{"compound": "Sn2S3Se", "space_group": "Cm, No. 8", "system": "Cm-ordered, unlike-pair fraction 33%", "method": "PBE+D3(BJ)", "formation energy from the elements [eV per atom]": -0.5}
{"compound": "Al2Au2Th", "space_group": "P4/nmm, No. 129", "method": "optB86b-vdW", "formation energy from the elements [eV per atom]": -0.7}